First-principles data

[PET-OMat-S (machine-learned potential)] Cd2 Hg2 S3 Se1 [#156]: lowest optical phonon at the zone centre (negative if imaginary) = 15.17 cm⁻¹